{"compound": "near-interface B–H complex (B on the Si site) in SiO₂/Si(001)", "system": "7.8 Å deep in Si, measured from interface 1", "method": "HSE", "remark": "one site in one model", "net spin moment (charge state -1) [μB]": 1, "largest Hirshfeld spin of one atom, on Si (charge state -1) [μB]": 0.26}
{"compound": "amorphous ternary oxide containing gallium and zinc in a mole ratio of 1 to 5", "system": "O atom (bonded to 4 Zn at 1.95 to 2.08 Å), quenched structure 3, no defects", "method": "r²SCAN", "remark": "such values missed their lab check; a learned potential made the glass", "quadrupole coupling C_Q of ¹⁷O [MHz]": 1.72, "field-gradient asymmetry η": 0.39}
{"compound": "Si-Si bond rupture of Si(OH)₂-Si under attack by HF₂⁻ (with NH₄⁺) in aqueous solution, on an edge of a ten-atom cage of silicon with H caps, as on a (100) face (cluster model)", "system": "1 M pre-complexed etchant, +3 explicit H2O, associative route", "method": "ωB97M-V/SMD//B3LYP-D4", "remark": "this method missed its lab check", "Gibbs energy of the reactant complex relative to the separated reactants (25 °C) [kJ/mol]": 11.3, "Gibbs energy of the first transition state relative to the separated reactants (Si-F forms, 25 °C) [kJ/mol]": 48.4, "Gibbs energy of the first intermediate relative to the separated reactants (adduct, 25 °C) [kJ/mol]": 40.4, "Gibbs energy of the second transition state relative to the separated reactants (Si-Si breaks, 25 °C) [kJ/mol]": 44.0, "Gibbs energy of the second intermediate relative to the separated reactants (with the bond broken and a new group on the center, 25 °C) [kJ/mol]": 27.6, "Gibbs energy of the third transition state relative to the separated reactants (3 H transfers, 25 °C) [kJ/mol]": 36.7}
{"compound": "the reaction W((CH3)3CN)2(N(CH3)2)2* → W((CH3)3CN)2(CH3NCH2)(N(CH3)2)* + H* on Si-terminated tetragonal WSi2(112)", "method": "rev-vdW-DF2", "remark": "this method puts whole depositions too far uphill", "reaction energy (each species adsorbed separately) [eV]": -0.06}
{"compound": "amorphous ternary oxide containing indium and zinc in a mole ratio of 1 to 3", "system": "O atom (bonded to 2 In and 2 Zn; 2.83 Å from the defect) at interstitial H (charge -1; as H on metal; nearest metals Zn at 1.6 Å, Zn at 1.7 Å, Zn at 2.7 Å, In at 2.9 Å and Zn at 3.2 Å)", "method": "HSE06 on r2SCAN geometries", "remark": "such values missed their lab check; a learned potential made the glass; usually not the lowest form at this charge; includes a lasting rearrangement of the glass", "quadrupole coupling C_Q of ¹⁷O [MHz]": 4.40}
{"compound": "clean GaAs(110) surface with an adsorbed Mg_4 cluster", "system": "lowest-lying isomer found, unreacted with the support", "method": "HSE06+D3(BJ)//r2SCAN+rVV10", "remark": "the same calculation in r2SCAN+rVV10 missed its lab check; a larger cell may hold a lower, longer shape; the flat form isn't level", "binding energy per atom against isolated adatoms (positive if bound) [eV]": 0.01, "binding energy per atom against free atoms (positive if bound) [eV]": 1.62, "energy to split into adsorbed clusters of 2 and 2 atoms [eV]": 0.61}
{"compound": "clean W(100)", "system": "one impact of a neutral 25 eV He atom, θ = 0° from the surface normal, impact parameters b1 = 1.45 Å and b2 = 1.70 Å (both top-layer W), T_slab = 0 K, depth = 0 at the topmost host atom, negative above", "method": "r2SCAN molecular dynamics", "remark": "one trajectory, not a mean", "depth of the projectile (at 0.4 fs) [Å]": -3.17, "depth of the projectile (at 2.3 fs) [Å]": -2.52, "depth of the projectile (at 4.1 fs) [Å]": -1.87, "depth of the projectile (at 6 fs) [Å]": -1.22, "depth of the projectile (at 8 fs) [Å]": -0.58, "depth of the projectile (at 10.1 fs) [Å]": 0.07}
{"compound": "gas-phase oxidative addition Rh(MeCp) + CH4 → RhH(MeCp)(CH3)", "method": "CCSD(T)//ωB97X-D3(BJ)", "remark": "the same calculation in ωB97M-V missed its lab check on transition metals' reaction enthalpies", "reaction enthalpy at 298 K [kJ/mol]": -85.7}
{"compound": "Fe_5 cluster on the clean W-terminated WC(0001) surface", "system": "lowest-lying isomer found, unreacted with the support", "method": "RPBE", "remark": "the same calculation in r2SCAN+rVV10 missed its lab check", "binding energy per atom against isolated adatoms (positive if bound) [eV]": 0.23, "energy to detach one atom as an isolated adatom [eV]": 0.37, "energy per atom relative to the bulk metal [eV]": 0.33, "binding energy per atom against free atoms (positive if bound) [eV]": 3.94, "energy to split into adsorbed clusters of 3 and 2 atoms [eV]": 0.52}
{"compound": "LaCl₃ (bulk)", "space_group": "P63/m", "system": "etch reaction LaCl3(s) + PEt3(g) → LaCl3(PEt3)(g)", "method": "HSE06-D3(BJ)//r2SCAN+rVV10", "remark": "only r2SCAN+rVV10 has a lab check's verdict", "overall reaction energy per atom removed [eV]": 2.20}
{"compound": "β-Si₃N₄(101̄0) (4.5 NH₂/nm², 4.5 NH/nm²)", "system": "O atom (bonded to Si of the surface; accepting 2 H bonds from N) of reacted O2 (split into O (on Si) and H2NO (with NH2 from the slab, with no bond to the surface)), θ = 0.76 nm⁻²", "method": "r2SCAN ΔSCF on r2SCAN+rVV10 geometries", "remark": "not checked against measurements; other products may be lower; less sure, as electrons probably drifted into a level that the hole pulls down", "core-level O 1s binding-energy shift (relative to O bonded to 2 H in gaseous H2O) [eV]": -6.30, "final-state (screening) part of the O 1s shift (relative to O bonded to 2 H in gaseous H2O) [eV]": -4.67}
{"compound": "amorphous SiO2 with 4.1 OH per nm²", "system": "reaction O-H* + O-Mn(C5H5)* → (O)2Mn* + CpH (later ligand exchange; following O-H* + MnCp2 → O-Mn(C5H5)* + CpH; the grafted Mn is bonded to one O and one OH of the surface), 1.45 nm² cell", "method": "r2SCAN+rVV10", "remark": "not checked against measurements; one patch of a glass that a learned potential made", "reaction energy (to the separated products) [eV]": 1.29, "reaction energy (to the adsorbed products, before desorption) [eV]": 0.04, "desorption energy of the gaseous product [eV]": 1.25}
{"compound": "vapor-phase ligand metathesis of MoO₂Cl₂ with In(CH₃)₃ giving MoO₂(CH₃)Cl and In(CH₃)₂Cl", "method": "ωB97M-V//ωB97X-D3(BJ)", "remark": "not checked against measurements", "reaction enthalpy at 298 K [kJ/mol]": -45.8, "Gibbs energy of reaction at 100 °C and 1 bar [kJ/mol]": -45.5, "Gibbs energy of reaction at 200 °C and 1 bar [kJ/mol]": -45.8, "Gibbs energy of reaction at 300 °C and 1 bar [kJ/mol]": -46.2, "Gibbs energy of reaction at 400 °C and 1 bar [kJ/mol]": -46.6}
{"compound": "pre-reaction complex of the gas-phase ligand exchange TaHBr₄ + AlH₃ → TaH₂Br₃ + AlH₂Br", "system": "in the singlet electronic state", "method": "ωB97X-D3(BJ)", "Ta-Br distance (bond that the reaction breaks) [Å]": 2.45, "Ta-Br Mayer bond order (bond that the reaction breaks)": 1.22, "Al-H distance (bond that the reaction breaks) [Å]": 1.72, "Al-H Mayer bond order (bond that the reaction breaks)": 0.41, "Ta-H distance (bond that the reaction forms) [Å]": 1.89, "Ta-H Mayer bond order (bond that the reaction forms)": 0.49}
{"compound": "fragmentation of surface-bound SiH₃CH₃ into CH₃ and SiH₃ adsorbates on Si-terminated NbSi₂(101̄2) after preadsorption of 6.5 × 10¹⁴ Br atoms/cm²", "system": "slab cell with a surface area of 1.53 nm²", "method": "harmonic transition-state theory on RPBE//rev-vdW-DF2", "remark": "the surface itself rearranges; the layer rearranges into a higher form than its reference, and a lower one may exist", "log10 of the backward rate constant in s⁻¹ (300 °C, per site at unit coverages)": 1.0, "log10 of the reaction probability per collision from the gas (300 °C, if the layer doesn't block it)": -27.2}
{"compound": "CuAl2", "space_group": "I4/mcm", "system": "randomly placed W atoms on Al sites, 11.9 per 100 lattice sites, or 18% of the Al sites", "method": "LDA on PBEsol geometries", "remark": "a cell changed shape, which a film might not allow", "density of states at the Fermi level [states/(eV atom)]": 0.40}
{"compound": "amorphous In-Ga-Zn-O (In:Ga:Zn = 2:3:1)", "system": "In atom (bonded to 5 O; 2.82 Å from the defect) at interstitial H (charge -1; as a hydroxyl; nearest metals Zn at 2.4 Å, In at 2.5 Å, In at 2.5 Å, Ga at 2.7 Å and Ga at 2.7 Å)", "method": "r²SCAN", "remark": "such values missed their lab check, which had only other elements; a learned potential made the glass; metals trap two of the electrons, and in HSE06 such forms are almost never as stable as charge +1", "quadrupole coupling C_Q of ¹¹⁵In [MHz]": 167, "field-gradient asymmetry η": 0.50}
{"compound": "NiSi", "space_group": "Pnma", "system": "brittle cleavage parallel to the (100) crystallographic plane, MnP-type, b < a < c, cleaved between atomic layers 0.73 Å apart, both faces Si-terminated", "method": "r²SCAN", "remark": "not checked against measurements; may depend on the slab's thickness", "relaxed work of separation (both faces together, in the 1×1 cell) [J/m²]": 4.70}
{"compound": "amorphous In-Ga-Zn oxide (In:Ga:Zn = 3:2:1)", "system": "O atom (bonded to 1 In, 1 Ga and 1 Zn; 3.94 Å from the defect) at an O vacancy with one H 3.5 Å away (charge -1; as H on metal; the missing O was bonded to 1 Ga and 3 Zn; the metals nearest to the vacant site are Zn at 1.5 Å, Ga at 1.7 Å, Zn at 2.0 Å, In at 3.3 Å and Ga at 3.5 Å)", "method": "r²SCAN", "remark": "not checked against measurements; a learned potential made the glass; metals trap two of the electrons, and in HSE06 such forms are almost never as stable as charge +1; without the cell's charged background, about 0.2 eV higher per unit of positive charge; with the core hole its sign may differ", "initial-state O 1s binding-energy shift (relative to its element's mean in the defect-free film) [eV]": -0.39, "initial-state O 1s binding-energy shift (relative to the same atom without the defect) [eV]": -0.39}
{"compound": "the reaction BH3* → BH2* + H* on Ru(10-15) precovered with 1.8 acac per nm²", "system": "1.69 nm² cell, acac: acetylacetonate", "method": "harmonic transition-state theory on RPBE//rev-vdW-DF2", "remark": "the barrier may be too high, as the path starts above the reactants' lowest state", "log10 of the forward rate constant in s⁻¹ (200 °C)": 8.8, "log10 of the forward rate constant in s⁻¹ (300 °C)": 9.6, "log10 of the forward rate constant in s⁻¹ (400 °C)": 10.2, "log10 of the backward rate constant in s⁻¹ (300 °C, per site at unit coverages)": 5.2}
{"compound": "Ge(110) surface with each topmost Ge atom bonded to one F atom", "system": "etch step (*Ge)(*GeF)GeF2 + HF(g) → (*Ge)GeF3 + *GeHF (HF breaking the Ge-Ge chain bond; once the site has reacted with 1 F2), A_cell = 1.36 nm²", "method": "transition-state theory on rev-vdW-DF2//r2SCAN+rVV10", "remark": "r2SCAN+rVV10 missed its lab check on barriers", "log10 of the rate of crossing the barrier in s⁻¹ (from the gas at 1 Torr, per free site, 25 °C)": -9.1, "log10 of the rate of crossing the barrier in s⁻¹ (from the gas at 1 Torr, per free site, 250 °C)": -3.8, "log10 of the rate of crossing the barrier in s⁻¹ (from the gas at 1 Torr, per free site, 600 °C)": -0.9, "log10 of the rate constant of crossing the barrier in s⁻¹ (from the adsorbed state, 25 °C)": -4.9, "log10 of the rate constant of crossing the barrier in s⁻¹ (from the adsorbed state, 250 °C)": 2.7, "log10 of the rate constant of crossing the barrier in s⁻¹ (from the adsorbed state, 600 °C)": 6.8}
{"compound": "baddeleyite (ZrO₂)", "system": "Sc_Zr–F_O, lowest-energy configuration for each charge state", "method": "r²SCAN", "remark": "not checked against measurements", "lowest principal value of the elastic dipole (positive if it expands the crystal) (charge 0) [eV]": -3.2, "middle principal value of the elastic dipole (positive if it expands the crystal) (charge 0) [eV]": -0.3, "highest principal value of the elastic dipole (positive if it expands the crystal) (charge 0) [eV]": 1.0}
{"compound": "anatase TiO₂ (I41/amd) with a 3.12% Ge fraction on the Ti sublattice (9.1×10²⁰ cm⁻³)", "system": "without spin-orbit coupling, periodic arrangement of neutral dopant atoms, undoped bulk r2SCAN cell dimensions", "method": "TASK on r2SCAN geometries", "remark": "not checked against measurements", "dopant scattering potential for electrons (rms matrix element times cell volume, between states 0.66 Å⁻¹ apart and 0.12 eV from the band edge) [eV Å³]": 46}
{"compound": "α-Al2O3", "space_group": "R-3c", "system": "Bi on Al's site, charge +1, spin 1/2, about C3 symmetry, nucleus: Al with 6 O at 1.82 to 2.00 Å, 3.43 Å from the atom with the most spin, mean of 3 alike", "method": "PBEsol on HSE06 geometries", "quadrupole coupling eQVzz/h of ²⁷Al [MHz]": -4.53, "net spin on the atom (in its Voronoi cell) [electrons]": 0.000}
{"compound": "interstitial O near the interface of amorphous HfO2 on monolayer WSe2", "system": "0.2 Å into the monolayer WSe2 from interface 1, bonded to 1 Hf + 1 Se at charge 0, bonded to 3 Hf at charge -2", "method": "HSE06+D3(BJ)", "remark": "one site in one model; the defect moves or rebonds away from this site; not converged with the cell's size; its depth differs with its charge; this method missed its lab check", "effective correlation energy U (charge -1) [eV]": -2.44}
{"compound": "amorphous ternary oxide containing indium and gallium in a mole ratio of 2 to 1", "system": "O atom (bonded to 3 In at 2.07 to 2.24 Å), quenched structure 5, no defects", "method": "r²SCAN", "remark": "such values missed their lab check; a learned potential made the glass; the sign means little, as η is near 1", "quadrupole coupling C_Q of ¹⁷O [MHz]": -5.16, "field-gradient asymmetry η": 0.95}
{"compound": "Pd_Rh defect 2.2 Å below the Rh(111) surface", "method": "rev-vdW-DF2", "remark": "this method missed its lab check on pure metals", "substitution energy (Pd taken from solid Pd, Rh returned to solid Rh) [eV]": 0.31, "segregation energy (from the like site 4.3 Å deep, negative if this site is favored) [eV]": 0.02}
{"compound": "a-TiO₂", "system": "reaction Ti-O + H2S → Ti-SH + H-O of one molecule with one Ti-O bond, search over bonds of this kind, lowest result", "method": "r2SCAN+rVV10", "remark": "barely checked against measurements; a learned potential made the glass; probably about 0.2 eV too low, to judge by coupled cluster on molecules; the search is unsure in glasses with a metal; the molecule may have easier ways to react; the attacked bond doesn't fully break; includes a lasting rearrangement of the glass", "transition-state energy (relative to the free gas and the empty glass) [eV]": 0.73}
{"compound": "Al8SbAs7", "space_group": "F-43m", "system": "interstitial Mo, an ordered alloy", "method": "HSE", "remark": "a lower state may be missing; a further charge may be stable; a charge may not be stable; this method missed its lab check", "highest stable charge [e]": 2}
{"compound": "3C-SiC", "system": "Au_Si, M_tot = 2 μ_B at q = +1, M_tot = 3 μ_B at q = 0", "method": "DD-r2SCAN", "transition level above valence band (+1/0) [eV]": 0.66, "transition level below conduction band (+1/0) [eV]": 1.94}
{"compound": "amorphous In-Ga-Zn oxide (In:Ga:Zn = 5:1:6)", "system": "O atom (bonded to 4 In; 3.20 Å from the defect) at an O vacancy with one H 2.1 Å away (charge -1; as H on metal; the missing O was bonded to 2 In and 2 Zn; the metals nearest to the vacant site are In at 1.4 Å, Zn at 2.2 Å, Zn at 2.6 Å, Zn at 2.7 Å and In at 2.7 Å)", "method": "LAK on r2SCAN geometries", "remark": "such values missed their lab check; a learned potential made the glass; the structure isn't a minimum in HSE06; it may ionize in a larger cell; metals trap two of the electrons, and in HSE06 such forms are almost never as stable as charge +1", "quadrupole coupling C_Q of ¹⁷O [MHz]": 4.04}
{"compound": "tungsten-doped rutile GeO₂ (P42/mnm), 4.17% Ge-site substitution, 1.5×10²¹ cm⁻³", "system": "neutral dopants repeated periodically, r2SCAN lattice constants of the undoped host, site symmetry mmm (D2h), SOC neglected", "method": "TASK on r2SCAN geometries", "remark": "not checked against measurements; another form is close in energy, and other methods may prefer it; other states lie between the host-like edges", "theoretical gap between the doped cell's filled and empty bands (at the sampled k-points) [eV]": 0.458}